second transition state in the aqueous cleavage of the Si-Sb bond of SiF3-SbH2 (a cluster model of antimony-doped silicon) by HF, 3 further explicit waters, etchant at 1 mol/L, associative path; at this point: Si-O forms
functional: B3LYP-D4/C-PCM
Si-Sb distance (bond to the leaving group): 2.627 Å
magnitude of the imaginary frequency: 71 cm-1
Si-O distance (forming bond): 2.740 Å
angle between the forming bond and the bond to the leaving group: 83 degrees

second transition state in the aqueous oxidation of the Si-Sb bond of SiH2(OH)-SbH2 (a cluster model of antimony-doped silicon) by peracetic acid, 3 further explicit waters, etchant at 1 mol/L, multistep oxidation; at this point: Sb-O forms, Si-Sb breaks, O-O breaks and 2 H transfers
functional: B3LYP-D4/C-PCM
Si-Sb distance (bond to the leaving group): 2.708 Å
magnitude of the imaginary frequency: 394 cm-1